Computed values

According to DFT-r2SCAN, a Ge atom occupying an Al lattice site (site 4 of 6) in Al$_3$As$_2$Sb (space group P1, no. 1) (substitution level 1/12) has a ΔE$_{sub}$ of 1.61 eV. According to SOGGA11, Be$_2$MgZn$_5$S$_8$ (space group Amm2, no. 38) has a formation energy referenced to the I-42m phases of BeZn$_3$S$_4$ and BeMg$_3$S$_4$ of 0.626 meV/atom.